compound	system	method	remark	result
α-cristobalite SiO2(101) with 4.9 single silanols per nm²	reaction La-O-H* + ZrCl4 → La-O-ZrCl3* + HCl (next cycle's ligand exchange; following O-H* + LaCp3 → O-La(C5H5)2* + CpH and then O-La(C5H5)2* + H2O → O-La(C5H5)(OH)* + CpH and then O-La(C5H5)(OH)* + H2O → O-La(OH)2* + CpH; the grafted La is bonded to two O and two OH of the surface), 1.63 nm² cell	r2SCAN+rVV10	the starting surface has a lower form	ΔZPE‡ relative to the adsorbed pre-reaction complex -0.11 eV; ZPE correction to the TS energy (relative to separated reactants) -0.05 eV; ZPE correction to E<sub>ads</sub> (before reaction) 0.06 eV; ΔE<sub>ZPE</sub> of reaction, separated products minus separated reactants -0.08 eV
bare Ge(111), with adatoms and rest atoms (2×2)	etch step CH2F2(g) → CH2F (on 1 Ge) + F (on 1 Ge) (CH2F2 breaking its C-F bond), 1.66 nm² cell	r2SCAN+rVV10	-	vibrational zero-point correction to ΔE‡ with respect to the pre-reaction adsorption complex -0.04 eV; zero-point energy correction to the TS energy with respect to the isolated reactants -0.04 eV; ZPE correction to E<sub>ads</sub> (before reaction) 0.01 eV; ZPE(product) − ZPE(separated reactants) -0.02 eV